First-principles data

Compound; Space group; Functional; Result
CuCoInO4; P-1; r2SCAN+U; volume 11.3 Å^3/atom
K2CoO3; Cmcm; r²SCAN; "volumetric mass density 3.45 g/cm3; energy relative to competing phases 46 meV atom⁻¹; cohesive energy Ec 3.95 eV/atom"